Calculated properties

At the DFT (r2SCAN) level, CuAu-ordered InGaP2 (P-4m2) (at 300 K) shows a 50% thermal conductivity accumulation frequency of 60 1/cm and a 90% thermal conductivity accumulation frequency of 101 1/cm.
According to DFT (r2SCAN), LaCr4Se8 (R-3m) (at 600 K) has a 50% thermal conductivity accumulation frequency of 40 1/cm and a 90% thermal conductivity accumulation frequency of 92 1/cm.
At the DFT (r2SCAN) level, Ga$_2$GeS (I-42d) (at 600 K) shows a 50% thermal conductivity accumulation frequency of 47 1/cm and a 90% thermal conductivity accumulation frequency of 116 1/cm.
At the DFT (r2SCAN) level, AgNa$_3$S$_2$ (Ibam) (at 300 K) shows a 50% thermal conductivity accumulation frequency of 39 1/cm and a 90% thermal conductivity accumulation frequency of 160 1/cm.
According to DFT (r2SCAN), BiMgO3 (R3) (at 300 K) has a 50% thermal conductivity accumulation frequency of 40 1/cm and a 90% thermal conductivity accumulation frequency of 147 1/cm.
According to DFT (r2SCAN), SnPtSr$_2$O$_6$ (P2$_1$/c) (at 300 K) has a 50% thermal conductivity accumulation frequency of 60 1/cm and a 90% thermal conductivity accumulation frequency of 226 1/cm.
According to r2SCAN+rVV10, AlGaMnSe$_4$ (I-4) (at 600 K) has a 50% thermal conductivity accumulation frequency of 37 1/cm and a 90% thermal conductivity accumulation frequency of 84 1/cm.
According to DFT (r2SCAN), IrGe (Pnma) (at 300 K) has a 50% thermal conductivity accumulation frequency of 46 1/cm and a 90% thermal conductivity accumulation frequency of 117 1/cm.
At the DFT (r2SCAN) level, AlGaZnS$_4$ (I-4) (at 600 K) shows a 50% thermal conductivity accumulation frequency of 47 1/cm and a 90% thermal conductivity accumulation frequency of 83 1/cm.
At the DFT (r2SCAN) level, MgTi2O2(PO4)2 (P21/c) (at 600 K) shows a 50% thermal conductivity accumulation frequency of 82 1/cm and a 90% thermal conductivity accumulation frequency of 387 1/cm.
According to DFT (r2SCAN), GaZnCuSe$_3$ (Cm) (at 300 K) has a 50% thermal conductivity accumulation frequency of 34 1/cm and a 90% thermal conductivity accumulation frequency of 80 1/cm.
According to DFT (r2SCAN), Cr$_2$AgYO$_8$ (I-4m2) (at 300 K) has a 50% thermal conductivity accumulation frequency of 54 1/cm and a 90% thermal conductivity accumulation frequency of 150 1/cm.
At the DFT (r2SCAN) level, scrutinyite (lead dioxide) (at 300 K) shows a 50% thermal conductivity accumulation frequency of 52 1/cm and a 90% thermal conductivity accumulation frequency of 186 1/cm.
At the DFT (r2SCAN) level, LaBS3 (P21/m) (at 300 K) shows a 50% thermal conductivity accumulation frequency of 50 1/cm and a 90% thermal conductivity accumulation frequency of 206 1/cm.
According to r2SCAN+rVV10, BaIn2Te2Se2 (Cccm) (at 600 K) has a 50% thermal conductivity accumulation frequency of 26 1/cm and a 90% thermal conductivity accumulation frequency of 82 1/cm.
According to DFT (r2SCAN), lithium dihydrogen phosphate (LiH$_2$PO$_4$) (Pna2$_1$) (at 300 K) has a 50% thermal conductivity accumulation frequency of 45 1/cm and a 90% thermal conductivity accumulation frequency of 173 1/cm.